DFT results

At the r2SCAN+D4 level, β-GaS (P63/mmc) shows a calculated density of 3.91 g/cm³ and a signed distance to the hull of all other phases (positive above) of -92 meV atom⁻¹. Experiment gives GaS (P63/mmc) a density of 3.86 g/cm³ (hexagonal (lamellar)).
At the r2SCAN level, monoclinic TlCsO₂ (C2/c, No. 15) shows a calculated density of 6.51 g/cm³.
At the PBE+D3 level, rhombohedral NbSCl (R3m, No. 160) shows a calculated density of 4.72 g/cm³.
At the r2SCAN level, NaCa4 (P63/mmc) shows a calculated density of 1.43 g/cm³, a signed distance to the hull of all other phases (positive above) of 32 meV atom⁻¹, a cohesion energy of 1.85 eV atom⁻¹ and a DOS at the Fermi level of 1.14 per eV per atom.
According to r2SCAN+rVV10, rhombohedral IrBr₃ (R3̄, No. 148) has a calculated density of 6.87 g/cm³, a signed distance to the hull of all other phases (positive above) of -138 meV atom⁻¹ and a cohesion energy of 3.36 eV atom⁻¹. In the lab, IrBr3 (C2/m) shows a cohesive energy of 3.06 eV per atom (heats of formation). In the lab, IrBr3 (monoclinic, C2/m) shows a density of 6.82 g/cm³ (298 K).
At the r2SCAN level, tetragonal IrTi₂H₂ (I4/mmm, No. 139) shows a calculated density of 9.45 g/cm³, a signed distance to the hull of all other phases (positive above) of 0 meV atom⁻¹, a cohesion energy of 4.94 eV atom⁻¹ and a DOS at the Fermi level of 0.46 per eV per atom.
According to r2SCAN+rVV10, orthorhombic NaGeI₃ (Cmc2₁, No. 36) has a calculated density of 4.62 g/cm³, a signed distance to the hull of all other phases (positive above) of 45 meV atom⁻¹ and a cohesion energy of 2.64 eV atom⁻¹.
According to r2SCAN, trigonal TeS (P3₂21, No. 154) has a calculated density of 4.27 g/cm³, a signed distance to the hull of all other phases (positive above) of 54 meV atom⁻¹ and a cohesion energy of 2.56 eV atom⁻¹.
At the PBE level, cubic ReC (Pm3̄m, No. 221) shows a calculated density of 14.06 g/cm³, a signed distance to the hull of all other phases (positive above) of 600 meV atom⁻¹, a cohesion energy of 7.25 eV atom⁻¹ and a DOS at the Fermi level of 0.47 per eV per atom.
According to r2SCAN, Cs2PdI2Cl4 (I4/mmm) has a calculated density of 4.22 g/cm³, a signed distance to the hull of all other phases (positive above) of -21 meV atom⁻¹ and a cohesion energy of 2.77 eV atom⁻¹.
According to r2SCAN, monoclinic PdNa₂Cl₄ (C2/m, No. 12) (nonmagnetic calculation) has a calculated density of 2.86 g/cm³.
According to r2SCAN, rhombohedral BaH₂S₂ (R3̄m, No. 166) has a calculated density of 3.07 g/cm³, a signed distance to the hull of all other phases (positive above) of 69 meV atom⁻¹ and a cohesion energy of 3.56 eV atom⁻¹.
At the LDA level, rhombohedral Sn₂KRbF₆ (R3, No. 146) shows a calculated density of 4.38 g/cm³.
According to r2SCAN, rhombohedral KH₃F₄ (R3̄c, No. 167) has a calculated density of 2.14 g/cm³, a signed distance to the hull of all other phases (positive above) of -2 meV atom⁻¹ and a cohesion energy of 3.50 eV atom⁻¹.
According to r2SCAN, monoclinic VBe₂O₃F₃ (P2₁, No. 4) has a calculated density of 2.57 g/cm³, a signed distance to the hull of all other phases (positive above) of 14 meV atom⁻¹ and a cohesion energy of 5.63 eV atom⁻¹.
According to r2SCAN+D4, cubic BiRhZr (F4̄3m, No. 216) has a calculated density of 10.26 g/cm³ and a signed distance to the hull of all other phases (positive above) of -231 meV atom⁻¹.
At the r2SCAN level, L12 Pd₃La (Pm3̄m, No. 221) shows a calculated density of 10.26 g/cm³, a signed distance to the hull of all other phases (positive above) of -59 meV atom⁻¹, a cohesion energy of 4.88 eV atom⁻¹ and a DOS at the Fermi level of 0.23 per eV per atom.
According to r2SCAN, monoclinic PbNa₅H (C2/m, No. 12) has a calculated density of 2.99 g/cm³ and a DOS at the Fermi level of 0.10 per eV per atom.
According to optB86b-vdW, alpha-TiNI (Pmmn, No. 59) has a calculated density of 5.02 g/cm³, a signed distance to the hull of all other phases (positive above) of 26 meV atom⁻¹ and a DOS at the Fermi level of 0.02 per eV per atom.
At the r2SCAN+rVV10 level, Rb2HfCl6 (P-3m1) shows a calculated density of 3.76 g/cm³, a signed distance to the hull of all other phases (positive above) of 8 meV atom⁻¹ and a cohesion energy of 4.16 eV atom⁻¹.
At the r2SCAN+rVV10 level, trigonal K₃H (P3̄m1, No. 164) shows a calculated density of 1.08 g/cm³, a signed distance to the hull of all other phases (positive above) of 50 meV atom⁻¹, a cohesion energy of 1.38 eV atom⁻¹ and a DOS at the Fermi level of 0.38 per eV per atom.
According to r2SCAN, monoclinic SrBa₈Te₃O₁₈ (P2₁/c, No. 14) has a calculated density of 6.29 g/cm³, a signed distance to the hull of all other phases (positive above) of 6 meV atom⁻¹ and a cohesion energy of 5.05 eV atom⁻¹.
According to r2SCAN, tetragonal PtLa₂H₄ (I4/mmm, No. 139) has a calculated density of 8.01 g/cm³, a signed distance to the hull of all other phases (positive above) of 44 meV atom⁻¹, a cohesion energy of 4.03 eV atom⁻¹ and a DOS at the Fermi level of 0.47 per eV per atom.
According to r2SCAN+rVV10, monoclinic CsI₂O₅F (Cm, No. 8) has a calculated density of 4.34 g/cm³, a signed distance to the hull of all other phases (positive above) of 67 meV atom⁻¹ and a cohesion energy of 2.98 eV atom⁻¹.